Calculated properties

PET-MAD-S 1.6 (machine-learned potential) predicts that Fr4BiAsP4 (space group Fmm2) has an atomic volume of 41.0 A^3/atom.
DFT-r2SCAN predicts that AlNiCuHf (space group F-43m) has an atomic volume of 14.2 A^3/atom.